When Li on Al's site at the top of the slip by 1/6[11-2] on (111) in Al (space group Fm-3m) is calculated with r2SCAN meta-GGA, the distance between lithium and its closest atom, for Li on the site nearest the fault plane is 2.766 Å, the d$_{NN}$(Li) far from the fault is 2.814 Å and the relaxation volume at a bulk-like site far from the fault plane is 0.1 Å3.
When an Li atom inserted into amorphous La$_2$Si$_2$O$_7$ (charge +1, mean over cells' lowest sites) is calculated with r2SCAN meta-GGA (remark: this method missed its lab check; a learned potential made the glass), the nearest-neighbor distance of Li is 1.88 Å.
When an Li atom inserted into amorphous Si$_2$N$_2$O (charge +1, mean over cells' lowest sites) is calculated with r2SCAN meta-GGA (remark: this method missed its lab check; a learned potential made the glass; the guest binds to a flaw of the glass in some cells), the nearest-neighbor distance of Li is 1.93 Å.
We ran r2SCAN meta-GGA on substitutional Li solute on the Hf site at the (0001) deformation fault (I2) in hafnium (space group P6$_3$/mmc, hexagonal) and found that its distance between lithium and its closest atom, for Li on the site nearest the fault plane is 3.171 Å, its d$_{NN}$(Li) far from the fault is 3.115 Å and its relaxation volume at a bulk-like site far from the fault plane is -4.8 Å3.
We ran r2SCAN meta-GGA on an extra Li atom in amorphous Nb2O5 (charge +1, mean over cells' lowest sites) (remark: this method missed its lab check; a learned potential made the glass) and found that its nearest-neighbor distance of Li is 1.96 Å.
We ran r2SCAN meta-GGA on an Li atom inserted into amorphous MgAl$_2$O$_4$ (charge +1, mean over cells' lowest sites) (remark: this method missed its lab check; a learned potential made the glass) and found that its nearest-neighbor distance of Li is 1.94 Å.
When an Li atom inserted into amorphous Zr$_2$Al$_2$O$_7$ (charge 0, mean over cells' lowest sites) is calculated with r2SCAN meta-GGA (remark: this method missed its lab check; a learned potential made the glass; charge or spin leaves the guest in some cells), the nearest-neighbor distance of Li is 1.92 Å.
When a single Li impurity atom in a bond-switched amorphous SiO$_2$ network at ordinary density (charge +1, mean over cells' lowest sites) is calculated with r2SCAN meta-GGA (remark: this method missed its lab check; the glass is a bond-switching model), the nearest-neighbor distance of Li is 1.98 Å.
We ran r2SCAN meta-GGA on interstitial Li at the (110) antiphase boundary in silicon carbide (space group F$\bar{4}$3m, cubic) (after sliding sideways from the ideal structure, charge +1) and found that its nearest-neighbor distance of Li at the most stable fault site is 1.874 Å and its d$_{NN}$(Li) far from the fault is 1.889 Å.